At the non-spin-polarized r2SCAN+rVV10//rev-vdW-DF2 level, the reaction AlCpI* → Al(Cp)* + I* on RhAl(110) (remark: the same calculation in rev-vdW-DF2 missed its lab check; these minima needn't be the lowest) shows a forward barrier from the local minimum just before the transition state of 0.116 eV and a reverse barrier from the local minimum just after the transition state of 1.205 eV.